Simulation summary

amorphous form of InGaZnO4, O atom (of a hydroxyl; neighbours Zn at 2.05 Å (which has 4 O), Zn at 2.09 Å (5 O), In at 2.28 Å (6 O); H at 0.971 Å; 0.97 Å from the defect) at interstitial H (charge +1; as a hydroxyl; nearest metals Zn at 2.3 Å, Zn at 2.3 Å, Zn at 2.5 Å, In at 2.6 Å and Ga at 2.9 Å)
functional: r²SCAN with a full core hole
remark: such values missed their lab check; a learned potential made the glass
O K-edge absorption onset shift relative to the same atom without the defect: 2.16 eV
defect-induced shift of the same atom's O K-edge absorption centroid: 0.88 eV

amorphous InGaZnO_x (In/Ga/Zn molar ratio 4/2/3), O atom (neighbours Ga at 1.88 Å (which has 4 O), In at 2.05 Å (5 O), In at 2.06 Å (5 O); 2.43 Å from the defect) at an O vacancy (charge 0; the missing O was bonded to 3 In and 1 Zn; nearest metals Zn at 1.8 Å, In at 2.1 Å, In at 2.6 Å, In at 2.7 Å and Ga at 3.1 Å)
functional: LAK with a full core hole on r²SCAN geometries
remark: such values missed their lab check; a learned potential made the glass
O K-edge absorption onset shift relative to the same atom without the defect: -0.30 eV
defect-induced shift of the same atom's O K-edge absorption centroid: 0.18 eV

amorphous InGaZnO_x (In/Ga/Zn molar ratio 1/3/2), O atom (neighbours Ga at 1.82 Å (which has 4 O), Zn at 1.87 Å (4 O), Ga at 1.88 Å (3 O); 3.06 Å from the defect) at an O vacancy (charge 0; the missing O was bonded to 3 Ga; nearest metals Ga at 1.4 Å, Ga at 1.7 Å, Ga at 1.9 Å, Zn at 3.5 Å and Zn at 3.5 Å)
functional: LAK with a full core hole on r²SCAN geometries
remark: such values missed their lab check; a learned potential made the glass
O K-edge absorption onset shift relative to the same atom without the defect: -0.58 eV
defect-induced shift of the same atom's O K-edge absorption centroid: 0.11 eV

amorphous indium gallium oxide with an atomic In:Ga ratio of 3:1, O atom (of those within 4 Å) whose 1s level changes most at an O vacancy (charge 0)
functional: r²SCAN with a full core hole
remark: such values missed their lab check; a learned potential made the glass; some sites may ionize in a larger cell; some sites aren't minima in HSE06; some sites include a lasting rearrangement of the glass
O K-edge XANES onset energy shift with respect to the same atom in the defect-free host, 14-site average: -0.32 eV
minimum signed shift among 14 sites of the O K-edge NEXAFS onset from that of the same atom in the defect-free cell: -0.88 eV
shift in the O K-edge onset energy relative to the same atom in the defect-free structure, highest value among 14 sites: 0.40 eV
1σ spread in the O K-edge onset shift across 14 sites: 0.36 eV
mean shift of the O K-edge absorption onset for the 5 sites coordinated by 2 In and 1 Ga, relative to the same atom in the defect-free structure: -0.32 eV
shift of the onset of the O K-edge absorption (relative to the same atom without the defect, mean over the 4 sites where it's bonded to 3 In): -0.38 eV

amorphous InGaZnO_x (In/Ga/Zn molar ratio 5/1/6), O atom (neighbours Zn at 2.00 Å (which has 3 O), In at 2.09 Å (5 O), Zn at 2.17 Å (5 O), Zn at 2.19 Å (4 O); 2.9 Å from the defect) at an O vacancy (charge 0; the missing O was bonded to 2 In and 2 Zn; nearest metals In at 1.6 Å, Zn at 1.8 Å, Zn at 2.1 Å, In at 2.3 Å and Ga at 3.7 Å)
functional: r²SCAN with half a core hole
remark: such values missed their lab check; a learned potential made the glass
O K-edge absorption onset shift relative to the same atom without the defect: -0.54 eV
defect-induced shift of the same atom's O K-edge absorption centroid: -0.01 eV

amorphous InGaZnO_x (In/Ga/Zn molar ratio 2/1/1), O atom (of a hydroxyl; neighbours Zn at 2.02 Å (which has 4 O), Zn at 2.09 Å (5 O), In at 2.17 Å (6 O); H at 0.996 Å; 1.0 Å from the defect) at interstitial H (charge +1; as a hydroxyl; nearest metals Zn at 2.4 Å, In at 2.6 Å, Zn at 2.6 Å, Ga at 2.7 Å and In at 2.8 Å)
functional: LAK with a full core hole on r²SCAN geometries
remark: such values missed their lab check; a learned potential made the glass; includes a lasting rearrangement of the glass
O K-edge absorption onset shift relative to the same atom without the defect: 1.94 eV
defect-induced shift of the same atom's O K-edge absorption centroid: 1.22 eV

amorphous InGaZnO_x (In/Ga/Zn molar ratio 2/1/2), O atom (of a hydroxyl; neighbours Zn at 2.03 Å (which has 5 O), Zn at 2.10 Å (4 O), In at 2.23 Å (5 O); H at 0.976 Å; 0.98 Å from the defect) at interstitial H (charge +1; as a hydroxyl; nearest metals Zn at 2.5 Å, Zn at 2.6 Å, In at 2.8 Å, Zn at 2.9 Å and Zn at 3.0 Å)
functional: LAK with a full core hole on r²SCAN geometries
remark: such values missed their lab check; a learned potential made the glass
O K-edge absorption onset shift relative to the same atom without the defect: 2.41 eV
defect-induced shift of the same atom's O K-edge absorption centroid: 0.79 eV

amorphous indium gallium oxide with an atomic In:Ga ratio of 1:1, O atom (neighbours In at 2.09 Å (which has 5 O), In at 2.09 Å (5 O), In at 2.15 Å (6 O); 2.42 Å from the defect) at an O vacancy (charge +2; the missing O was bonded to 3 In and 1 Ga; nearest metals Ga at 2.0 Å, In at 2.3 Å, In at 2.5 Å, In at 2.7 Å and In at 3.3 Å)
functional: r²SCAN with half a core hole
remark: such values missed their lab check; a learned potential made the glass
O K-edge absorption onset shift relative to the same atom without the defect: -0.23 eV
defect-induced shift of the same atom's O K-edge absorption centroid: -0.26 eV

amorphous form of Ga2O3, O atom (neighbours Ga at 1.88 Å (which has 4 O), Ga at 1.89 Å (4 O), Ga at 1.95 Å (5 O); 1.97 Å from the defect) at an O vacancy (charge +2; the missing O was bonded to 2 Ga; nearest metals Ga at 2.4 Å, Ga at 2.7 Å, Ga at 3.0 Å, Ga at 3.3 Å and Ga at 3.5 Å)
functional: LAK with a full core hole on r²SCAN geometries
remark: such values missed their lab check; a learned potential made the glass
O K-edge absorption onset shift relative to the same atom without the defect: -0.29 eV
defect-induced shift of the same atom's O K-edge absorption centroid: -0.39 eV

amorphous InGaZnO_x (In/Ga/Zn molar ratio 5/1/3), O atom (of those within 4 Å) whose 1s level changes most at an O vacancy (charge +2)
functional: r²SCAN with half a core hole
remark: such values missed their lab check; a learned potential made the glass; some sites aren't minima in HSE06; some sites include a lasting rearrangement of the glass
O K-edge XANES onset energy shift with respect to the same atom in the defect-free host, 16-site average: -0.34 eV
minimum signed shift among 16 sites of the O K-edge NEXAFS onset from that of the same atom in the defect-free cell: -0.98 eV
shift in the O K-edge onset energy relative to the same atom in the defect-free structure, highest value among 16 sites: 0.12 eV
1σ spread in the O K-edge onset shift across 16 sites: 0.33 eV
mean shift of the O K-edge absorption onset for the 3 sites coordinated by 2 In and 2 Zn, relative to the same atom in the defect-free structure: -0.75 eV
mean shift of the O K-edge absorption onset for the 4 sites coordinated by 3 In and 1 Zn, relative to the same atom in the defect-free structure: -0.12 eV

amorphous InGaZnO_x (In/Ga/Zn molar ratio 1/1/2), O atom (of a hydroxyl; neighbours In at 2.17 Å (which has 5 O), Zn at 2.26 Å (6 O), In at 2.27 Å (5 O); H at 0.971 Å; 0.97 Å from the defect) at interstitial H (charge +1; as a hydroxyl; nearest metals In at 2.5 Å, In at 2.6 Å, Zn at 2.7 Å, In at 2.8 Å and Zn at 2.8 Å)
functional: r²SCAN with half a core hole
remark: such values missed their lab check; a learned potential made the glass
O K-edge absorption onset shift relative to the same atom without the defect: 2.24 eV
defect-induced shift of the same atom's O K-edge absorption centroid: 1.41 eV

amorphous InGaZnO_x (In/Ga/Zn molar ratio 4/1/1), O atom (of a hydroxyl; neighbours In at 2.07 Å (which has 5 O), In at 2.16 Å (6 O); H at 0.999 Å; 1.0 Å from the defect) at interstitial H (charge +1; as a hydroxyl; nearest metals In at 2.7 Å, In at 2.8 Å, In at 2.9 Å, In at 3.0 Å and In at 3.1 Å)
functional: r²SCAN with half a core hole
remark: such values missed their lab check; a learned potential made the glass; includes a lasting rearrangement of the glass
O K-edge absorption onset shift relative to the same atom without the defect: 2.38 eV
defect-induced shift of the same atom's O K-edge absorption centroid: 1.72 eV